With PBEsol, we obtain for YPtSb (F-43m) (element: Y) a mean shielding of ⁸⁹Y of 1175 ppm and a spread of ⁸⁹Y's shielding between its sites of 0 ppm.